LiNd3CuHf(SO4)4(TeO3)4 in P1 | DFT-HSE06 | density: 5.03 g/cm³ | energy above competing phases: 25 meV/atom
CoMn7O8 in F-43m | DFT-r2SCAN | density: 4.71 g/cm³ | energy above competing phases: 58 meV/atom | cohesive energy: 4.94 eV/atom
MgFe7Sc15InS32 in R3m | DFT-r2SCAN | density: 3.18 g/cm³ | cohesive energy: 5.10 eV/atom
Tl8Al4Si2Te3Se11 in P1 | r2SCAN+rVV10 | density: 6.13 g/cm³ | energy above competing phases: 32 meV/atom | cohesive energy: 3.52 eV/atom
Sr11CaGdBi11Cu12S36 in Pm | DFT-r2SCAN | density: 5.48 g/cm³ | energy above competing phases: 16 meV/atom | cohesive energy: 3.96 eV/atom
Sr3GaTe4 in R-3m | DFT-r2SCAN | density: 4.65 g/cm³ | energy above competing phases: 34 meV/atom | cohesive energy: 3.77 eV/atom
LuPuO4 in I41/amd | DFT-r2SCAN | density: 10.99 g/cm³ | energy above competing phases: 21 meV/atom | cohesive energy: 6.61 eV/atom
Zr3Ge2C2 in P-3m1 | DFT-r2SCAN | density: 6.45 g/cm³ | cohesive energy: 6.47 eV/atom | states at Fermi level: 0.209 per eV per atom
ThHfC2 in R-3m | DFT-PBEsol | density: 11.83 g/cm³ | energy above competing phases: 165 meV/atom | states at Fermi level: 0.22 per eV per atom
Ru8Al3Ge4Si3 in R-3m | DFT-r2SCAN | density: 8.25 g/cm³ | energy above competing phases: 175 meV/atom | cohesive energy: 5.46 eV/atom | states at Fermi level: 0.57 per eV per atom
BaSr4Si2Se4 in P21/m | DFT-r2SCAN | density: 4.18 g/cm³ | energy above competing phases: 40 meV/atom | cohesive energy: 4.42 eV/atom
TiNb4S4 in P-1 | DFT-r2SCAN | density: 5.90 g/cm³ | energy above competing phases: 23 meV/atom | cohesive energy: 5.81 eV/atom | states at Fermi level: 0.38 per eV per atom